{"compound": "CsMgP", "space_group": "P4/nmm", "method": "r2SCAN meta-GGA", "E_form [eV atom⁻¹]": -0.8}
{"compound": "CoSeO3·H2O", "space_group": "P2_1/c", "method": "r²SCAN+U+rVV10", "E_form [eV atom⁻¹]": -1.1}
{"compound": "IrGe2 (iridium germanide)", "space_group": "Fm-3m", "method": "r2SCAN meta-GGA", "mean formation energy of a set of vacancies [eV]": 1.41}
{"compound": "Sc5As4Se", "space_group": "Immm", "method": "r²SCAN+rVV10", "elongation of the Wulff polyhedron": 1.01, "degree of flatness of the equilibrium particle shape": 1, "Wulff-shape surface energy Σγ_hkl A_hkl/ΣA_hkl [J/m^2]": 0.87, "energy of formation for a particle 5 nanometres in size [eV atom⁻¹]": -1.539, "sphericity Ψ of the equilibrium particle shape": 0.81}
{"compound": "Ti3N (titanium nitride)", "space_group": "R-3c", "system": "(11-26) slab", "method": "r2SCAN meta-GGA", "surface energy γ [J/m^2]": 2.4}
{"compound": "Bi3PdGe2O11", "space_group": "Pnnn", "method": "r2SCAN meta-GGA", "crystal density [g/cm³]": 8.94, "signed distance to the hull of all other phases (positive above) [meV per atom]": 38, "cohesive energy (E_coh) [eV atom⁻¹]": 4.22, "Fermi-level density of states [per eV per atom]": 0.18}
{"compound": "PaCu2Si2", "space_group": "I4/mmm", "system": "compare: elements", "method": "DFT (PBEsol)", "band gap calculated with the PBEsol functional [eV]": 0.00}
{"compound": "ZnBe3Se4 (zinc beryllium selenide)", "space_group": "Cm", "method": "HSE06 hybrid DFT", "N_v*K* for holes (HSE06)": 1.2, "minimum effective mass of holes over all directions at the HSE06 level [mₑ]": 0.27, "largest principal hole effective mass (HSE06) [mₑ]": 1.62, "minimum vertical separation between the two highest valence bands near the VBM (HSE06) [eV]": 0.05, "assured hole Fermi surface complexity factor (HSE06)": 1.2, "assured hole density-of-states effective mass (HSE06) [mₑ]": 0.57}
{"compound": "Sc3Hg2N2 (scandium mercury nitride)", "space_group": "R-3m", "method": "r2SCAN meta-GGA", "magnetization M [μ_B/atom]": 0.0}
{"compound": "ZnGeO3 (0001)", "space_group": "P3_112", "method": "the study of adsorption in HSE06 (starting from r²SCAN's structures)", "remark": "at this coverage", "DFT-HSE06 adsorption energy of atomic hydrogen [eV]": 1.27}
{"compound": "KTl7U2O10 (potassium thallium uranium oxide)", "space_group": "Cm", "method": "r2SCAN meta-GGA", "E_form [eV atom⁻¹]": -1.8}
{"compound": "Ru6PdPt6Au8 intermetallic", "space_group": "C2/m", "method": "r2SCAN meta-GGA", "crystal density [g/cm³]": 17.55, "signed distance to the hull of all other phases (positive above) [meV per atom]": 47, "cohesive energy (E_coh) [eV atom⁻¹]": 4.91, "Fermi-level density of states [per eV per atom]": 0.79}
{"compound": "HgCdTe2 (mercury cadmium telluride)", "space_group": "I-42d", "system": "(110) slab", "method": "r²SCAN+rVV10", "ionization energy [eV]": 5.3}
{"compound": "Sr6Ru5O18 (strontium ruthenium oxide)", "space_group": "R-3", "method": "r2SCAN meta-GGA", "largest local moment [Bohr magnetons]": 1.33, "magnetization [T]": 0.00, "magnitude of the spin polarization at the Fermi level [%]": 0.00, "energy of the lowest non-ferromagnetic order relative to the ferromagnetic state [meV per magnetic atom]": -51}
{"compound": "Ba16CuAl6TaSb8S40", "space_group": "P1", "method": "HSEsol", "calculated fundamental gap including spin–orbit effects [eV]": 1.85, "crystal density [g/cm³]": 4.26, "signed distance to the hull of all other phases (positive above) [meV per atom]": 14}
{"compound": "Cu2WTe4 (copper tungsten telluride)", "space_group": "I-42m", "system": "V_Cu×, Cu-rich", "method": "r2SCAN meta-GGA", "E_form [eV]": 1.1}